GaEt3 adsorbed on bare monoclinic HfO2(-111), coverage 0.76 × 10¹⁴ cm⁻², molecular state / HSE06-D3//r2SCAN+rVV10 (remark: not checked against measurements) / E_ads (negative for stable adsorption): -2.03 eV
MoCl5 adsorbed on bare α-Al2O3(0001), coverage 0.73 per nm², intact / ωB97M-V//r2SCAN+rVV10 (remark: not checked against measurements; partly dissociated, with a bond stretched by over 18%; at best metastable, as a reacted form is lower in r2SCAN+rVV10; a bond of the surface opens) / E_ads (negative for stable adsorption): -3.20 eV
Ti(NMe2)4 adsorbed on θ-TaN(0001), with a full layer of NH in the places of the next N, coverage 1.12 per nm², intact / rev-vdW-DF2 (remark: not checked against measurements; an idealized termination) / E_ads (negative for stable adsorption): -0.75 eV
Ru(EtCp)2 adsorbed on Ru(0001) precovered with 7.5 NH per nm², slab cell with a surface area of 1.59 nm² / optB88-vdW//rev-vdW-DF2 (remark: the same calculation in rev-vdW-DF2 missed its lab check on clean surfaces) / adsorption energy (negative values indicate binding): -1.33 eV
HF/C54-TiSi2(111) (Si-terminated) / rev-vdW-DF2 (remark: this method missed its lab check) / adsorption energy (negative values indicate binding): -0.21 eV
HiPr-amd adsorbed on Co(0001), HiPr-amd: N,N'-diisopropylacetamidine / r2SCAN+rVV10//rev-vdW-DF2 (remark: the same calculation in rev-vdW-DF2 missed its lab check) / adsorption energy (negative values indicate binding): -1.58 eV / E_form (ref. CH4(g), NH3(g), H2(g)): 6.02 eV
Hf(NMe2)4 adsorbed on a free monolayer of h-BN, coverage 0.74 × 10¹⁴ cm⁻², molecular state / ωB97M-V//r2SCAN+rVV10 (remark: not checked against measurements) / E_ads (negative for stable adsorption): -0.78 eV
CHF3/amorphous SiO2 adsorption system, dried surface with strained, exposed silicon and 1.4 free OH per nm², coverage 0.69 × 10¹⁴ cm⁻², molecular state / r2SCAN+rVV10 (remark: this method missed its lab check; one small patch, and a learned potential made the glass; the surface is metastable, as it has a lower form) / E_ads (negative for stable adsorption): -0.45 eV
cyclo[CH(SiCl3)CHCHCHCH]* on Si-terminated tetragonal MoSi2(112) / r2SCAN+rVV10//rev-vdW-DF2 (remark: the same calculation in rev-vdW-DF2 missed its lab check) / adsorption energy (negative values indicate binding): -2.01 eV / formation energy relative to HCl(g), SiH4(g), CH4(g) and H2(g): 2.07 eV
SiMe3(OMe) adsorbed on bare β-Mo2N(001), coverage 0.69 × 10¹⁴ cm⁻², molecular state / rev-vdW-DF2 (remark: the same calculation in r2SCAN+rVV10 missed its lab check; the surface is metastable, as it has a lower form) / E_ads (negative for stable adsorption): -1.09 eV
hydroxylated anatase TiO2(001) (4.7 terminal OH per nm²) with adsorbed H2, coverage 0.78 × 10¹⁴ cm⁻², molecular state / ωB97M-V//r2SCAN+rVV10 (remark: not checked against measurements; the real surface's reconstruction is left out) / E_ads (negative for stable adsorption): -0.09 eV
C2H6 on Si(110) terminated by one H atom per surface Si atom, coverage 0.80 × 10¹⁴ cm⁻², molecular state / RPBE-D3//r2SCAN+rVV10 (remark: not checked against measurements) / E_ads (negative for stable adsorption): -0.18 eV
H2O on the fluorinated (111) surface of bixbyite In2O3 carrying 10.1 F atoms per nm², coverage 0.56 × 10¹⁴ cm⁻², molecular state / ωB97M-V//r2SCAN+rVV10 (remark: not checked against measurements; one of several forms of this termination; a bond of the surface opens) / E_ads (negative for stable adsorption): -1.41 eV
MoO2Cl2* on diamond(100)-2×1 with singly H-terminated dimer atoms, coverage 0.99 × 10¹⁴ cm⁻², molecular state / RPBE-D3//r2SCAN+rVV10 (remark: not checked against measurements) / E_ads (negative for stable adsorption): -0.38 eV
TiCl4 on the γ-TiAl(110) surface terminated by Al / rev-vdW-DF2 (remark: this method missed its lab check) / adsorption energy (negative values indicate binding): -2.45 eV / formation energy referenced to solid Ti and gas-phase HCl and H2: -7.25 eV
adsorbed MoOCl3 on Si-terminated Mo3Si(110) / optB88-vdW//rev-vdW-DF2 (remark: the same calculation in rev-vdW-DF2 missed its lab check) / adsorption energy (negative values indicate binding): -3.18 eV / formation energy (reference phases: Mo(s), HCl(g), H2O(g), H2(g)): -3.93 eV